Calculated properties

We ran r2SCAN+rVV10 on a-In₀.₄₁Zn₀.₄Hf₀.₁₉Ox (remark: a learned potential made the glass) and found that its ⟨Z*⟩ of Hf is 4.90 e, its ⟨Z*⟩ of In is 3.27 e, its ⟨Z*⟩ of O is -2.24 e and its ⟨Z*⟩ of Zn is 2.14 e.